DFT results

When diffusion of Ru along the Cu(111)–β-Si$_3$N$_4$(0001) coincidence boundary (9:1 lattice match, 0° rotation, strains of -0.3% and -0.3% in Si$_3$N$_4$) is calculated with RPBE (remark: the same calculation in r2SCAN missed its lab check; an idealized interface; may depend on the cell's width), the energy barrier for Ru interstitial or interstitialcy migration along [$\bar{1}$01] is 1.93 eV and the energy barrier for Ru interstitial or interstitialcy migration along [1$\bar{2}$1] is 1.93 eV. We ran PBEsol on Ru transport along the coincidence interface of Cu(111) with Ti(0001) (4:3 interface supercell, azimuthal rotation 30°, misfit strain of -0.6% and -0.6% taken up by Ti) (remark: the same calculation in r2SCAN missed its lab check; an idealized interface; metastable, as the host can rebuild around the defect; the defect probably lies lower away from the interface) and found that its energy barrier for Ru interstitial or interstitialcy migration along [$\bar{1}$01] is 0.15 eV and its energy barrier for Ru interstitial or interstitialcy migration along [1$\bar{2}$1] is 0.15 eV.